First-principles data

CH2OH adsorbed on Ru(10-15) precovered with 1.8 (Cp) per nm² (1.69 nm² cell) was studied in rev-vdW-DF2, where its smallest bond length between C of the adsorbate and Ru of the surface equals 2.14 Å, its smallest bond length between H of the adsorbate and Ru of the surface equals 1.89 Å, its longest carbon-hydrogen bond length in the adsorbate equals 1.19 Å, its r(C–O) within the adsorbate equals 1.42 Å and its r(O–H) within the adsorbate equals 0.99 Å.